According to HSE06 hybrid DFT, an interstitial Ar atom (Arᵢ) in C-type Y₂O₃ (remark: this charge state isn't settled) has an Ar–O nearest-neighbour bond length for charge 0 of 2.56 angstrom, an Ar–O nearest-neighbour bond length for charge -1 of 2.53 angstrom and an Ar–O nearest-neighbour bond length for charge -2 of 2.52 angstrom.
At the HSE06 hybrid DFT level, an interstitial Ar atom (Arᵢ) in rutile (TiO₂) shows an Ar–O nearest-neighbour bond length for charge 0 of 2.35 angstrom.